Compound & Space group & Functional & Result & experiment \\
\hline
Mg$_{24}$Ho$_5$ & I-43m & r2SCAN & rigidity modulus 24.0 GPa; Young's modulus E 60.6 GPa; ν 0.26; theoretical density 3.32 g cm⁻³; modulus of hydrostatic compression 42.2 GPa; Ranganathan–Ostoja-Starzewski anisotropy index 0.25 & - \\
Sn3WO6 & C2/c & r²SCAN+rVV10 & m$_h$* along b 3.3 m_0; effective hole mass along a direction tilted 20° from the normal to the a–b plane 3.3 m_0; effective hole mass along a direction 20° from the a axis 14 m_0 & - \\
MoV$_2$Ge$_6$ & C222 & r2SCAN & magnitude of C$_Q$(Mo) 0.708 MHz; highest pure quadrupole resonance frequency of molybdenum 0.198 MHz & - \\
VIrCaO$_6$ & C2/c & r2SCAN & absolute local spin moment on Ir including SOC 0.68 μB & - \\
Zn$_4$AgSc & F-43m & r2SCAN & unscreened plasma frequency 4.93 eV; Fermi velocity v$_F$ (rms) 5.37 ×10⁵ m/s; λ × ρ$_0$ 11.5 ×10⁻¹⁶ Ω m² & - \\
Ni$_2$ScLaGe$_2$ & P-3m1 & r2SCAN & unscreened Drude plasma energy 3.81 eV; lowest bare plasma energy over all polarisations 3.54 eV; lowest bulk plasmon energy 14.68 eV; α$_s$ (opaque sample) 53 %; luminous transmittance T$_{lum}$ for a 10 nm thin film 33 %; hyperbolic bandwidth 0.00 eV & - \\
AgY$_4$Se$_2$S & P2/m & r2SCAN & lightness (L*) 71; CIELAB red-green coordinate a* -1; CIELAB yellow-blue coordinate b* 13; CIE 1976 a,b chroma 13 & - \\
Ag$_4$SeO$_4$I$_2$ & Pna2$_1$ & r2SCAN & calculated direct band gap with SOC 1.26 eV & - \\
C$_{13}$H$_8$F$_2$N$_4$S & C2/c & r²SCAN+rVV10 & E above hull 404 meV/atom; cohesion energy 5.12 eV per atom; theoretical density 1.57 g cm⁻³ & - \\
KCu3F8 & C2/m & r2SCAN & density-of-states mass of conduction electrons 6.1 m_0; effective density of states in the conduction band at 300 K 3.8e+20 per cm³; energy of the next same-spin conduction band above the lowest conduction band 0.52 eV; effective mass of holes 8.1 m_0; valence-band density-of-states effective mass 7.5 m_0; N$_v$ at 300 K 5.1e+20 per cm³ & - \\
Bi$_2$Pd$_3$Ca$_2$ & C2/m & r2SCAN & elastic stiffness constant C$_{11}$ 82.5 GPa; elastic stiffness constant C$_{12}$ 65.0 GPa; elastic stiffness constant C$_{13}$ 46.4 GPa; elastic stiffness constant C$_{22}$ 94.0 GPa; elastic stiffness constant C$_{23}$ 57.9 GPa; elastic stiffness constant C$_{33}$ 124 GPa & - \\
In$_2$Rh$_2$Mg$_7$ & Immm & r2SCAN & λ at the reflectance dip 610 nm; R$_{min}$ at the reflectivity dip 57 % & - \\
ThPb$_2$Cl$_8$ & Cm & r²SCAN shifted to the HSE06 gap+SOC & E$_{onset}$ (direct absorption, α = 1/μm) 4.07 eV; calculated energy difference ΔE (absorption onset minus band gap) 0.28 eV; E$_{onset}$ (direct absorption, α = 10/μm) 4.32 eV; coefficient of direct absorption for 589 nm light 0.00 per μm; theoretical maximum power conversion efficiency of a 0.5 μm thick solar cell from direct absorption 0.0 % & - \\
C$_{19}$H$_{16}$BrP & P2$_1$ & HSE06 & calculated E$_g$ 3.37 eV & - \\
Ba$_3$K$_2$Br$_8$ & Cmmm & r²SCAN+rVV10 & volume per atom 37.3 Å³/atom & - \\
LaCo & R-3m & r²SCAN+rVV10 & lightness (L*) 79; CIELAB red-green coordinate a* -3; CIELAB yellow-blue coordinate b* 1; CIE 1976 a,b chroma 3 & - \\
RbBiCoCl6 & C2 & r²SCAN+U+rVV10 & N$_v$ at 300 K 2.6e+20 per cm³; energy separation to the next valence band of the same spin 0.38 eV; magnitude of the VBM offset between spin channels 0.17 eV & - \\
UPbNa$_2$O$_6$ & R3 & HSE06 & calculated minimum direct band gap 3.07 eV; calculated electronic band gap E$_g$ with SOC included 2.76 eV; calculated direct band gap with SOC 2.76 eV & - \\
YbKSiS$_4$ & P2$_1$ & r2SCAN & ΔE$_f$ -1.50 eV per atom & - \\
Ga$_2$SrAs$_2$ & P6$_3$/mmc & r2SCAN & E above hull 13 meV/atom; cohesion energy 3.42 eV per atom; theoretical density 5.13 g cm⁻³ & Ga2SrAs2 (monoclinic, P2/m): density = 5.175 g/cm³ (200 K, X-ray density) \\
Sc6Ni2N & P21/c & r2SCAN & Sc 3d partial density of states at the Fermi level per eV per Sc atom 1.15; Ni 3d partial density of states at the Fermi level per eV per Ni atom 0.37; N 2p partial density of states at the Fermi level per eV per N atom 0.061 & - \\
Cr$_3$MnCu$_2$S$_8$ & Pmna & r2SCAN & elastic stiffness constant C$_{11}$ 153 GPa; elastic stiffness constant C$_{12}$ 65.0 GPa; elastic stiffness constant C$_{13}$ 70.1 GPa; elastic stiffness constant C$_{22}$ 152 GPa; elastic stiffness constant C$_{23}$ 70.0 GPa; elastic stiffness constant C$_{33}$ 148 GPa & - \\
Ga$_2$GeTe$_4$ & I-4 & r²SCAN+rVV10 shifted to the HSE06 gap & ordinary index n$_o$ at 589 nm (E ⊥ c) 3.32; n$_c$(589 nm) 3.04 & - \\
Al$_2$CuIr$_2$CoZr$_2$ & P-4m2 & r2SCAN & average volume of zirconium atoms by Bader partitioning 12.3 Å³; average volume of cobalt atoms by Bader partitioning 14.9 Å³; average volume of iridium atoms by Bader partitioning 26.8 Å³; average volume of copper atoms by Bader partitioning 14.7 Å³; average volume of aluminum atoms by Bader partitioning 7.5 Å³ & - \\